- Hf3Ti3CoSeS (P-6), +1.6% biaxial strain in the (0001) plane, other dimensions held: r²SCAN density of states within about 0.2 eV of the Fermi energy 0.565 states/eV per atom, strain-induced change in total energy 8.598 meV/atom, average in-plane stress (tensile positive) 4.949 GPa
- AgLaPt2Al2 (P-3m1), on the lattice of MgLaPt2Al2: LDA density of states within about 0.2 eV of the Fermi energy 0.545 states/eV per atom
- NbRu5Al4 (P4/mmm): LDA density of states within about 0.2 eV of the Fermi energy 0.613 states/eV per atom
- Mo5Ir (Amm2, No. 38): GGA-PBEsol (remark: doubtful) density of states within about 0.2 eV of the Fermi energy 1.143 states/eV per atom
- YbPt (Pm-3m, No. 221): AM05 (remark: doubtful: the average over energy may be far from the value at the Fermi level itself, and can even change the other way) density of states within about 0.2 eV of the Fermi energy 9.661 states/eV per atom
- NbWCN (P3m1, No. 156), under an applied pressure of 6 GPa: WC density of states within about 0.2 eV of the Fermi energy 0.446 states/eV per atom
- Pd2CuSn4 (R-3m, No. 166), (11-20)-plane biaxial strain: +3%: r2SCAN+SOC density of states within about 0.2 eV of the Fermi energy 0.368 states/eV per atom
- Ge2SnC2 (C2/m, No. 12): SOGGA (remark: doubtful: the k-mesh, or the interpolation on it, may be too coarse) density of states within about 0.2 eV of the Fermi energy 0.246 states/eV per atom
- PdNi2Zn (P4/mmm), on the lattice of PdNi2Al: AM05 density of states within about 0.2 eV of the Fermi energy 1.070 states/eV per atom, avg. Fermi velocity v_F 2.697 10⁵ m/s, spin polarization near the Fermi level -41.99 %, largest atomic spin magnetic moment 0.490 Bohr magnetons
- SrZn2Ga2 (P4/nmm): r²SCAN density of states within about 0.2 eV of the Fermi energy 0.321 states/eV per atom
- Pt3Au7 (Amm2, No. 38): r²SCAN density of states within about 0.2 eV of the Fermi energy 0.436 states/eV per atom
- ZrNiGe (P4/nmm, No. 129): PBEsol+SOC density of states within about 0.2 eV of the Fermi energy 0.536 states/eV per atom
- KAgCl3 (R-3c, No. 167): OFR2 density of states within about 0.2 eV of the Fermi energy 0.275 states/eV per atom
- HfMo3N4 (C2/m, No. 12), uniaxial strain ∥ [001]: -3%: r²SCAN density of states within about 0.2 eV of the Fermi energy 0.328 states/eV per atom, strain-induced change in total energy 13.70 meV/atom, tension-positive uniaxial stress -13.95 GPa
- MnRuSe2 (P-4m2, No. 115): rev-vdW-DF2+SOC density of states within about 0.2 eV of the Fermi energy 0.580 states/eV per atom, largest atomic spin magnetic moment 2.514 Bohr magnetons, highest atom-resolved orbital moment m_L in absolute value 0.039 Bohr magnetons
- Sc5P4S (I4/mmm, No. 139), under an applied pressure of 3 GPa: GGA-PBEsol density of states within about 0.2 eV of the Fermi energy 0.198 states/eV per atom